| crystal | case | method | remark | binding energy (positive if bound) relative to interstitial H 7.9 Å into the Si (Fermi level at the VBM of Si) [eV] | binding energy (positive if bound) relative to interstitial H 7.9 Å into the Si (Fermi level at mid-gap of Si) [eV] | binding energy (positive if bound) relative to interstitial H 7.9 Å into the Si (Fermi level at the CBM of Si) [eV] |
|---|---|---|---|---|---|---|
| threefold-coordinated Si site (two Si neighbors, one O neighbor) with H added to its dangling bond near the HfO2/Si(001) boundary | bottom interface Si(001)/HfO2, no. 2, 0.6 Å on the Si side | r2SCAN | one site in one model; a lower structure may be missing; the same calculation in HSE06 missed its lab check | 2.32 | 2.70 | 2.70 |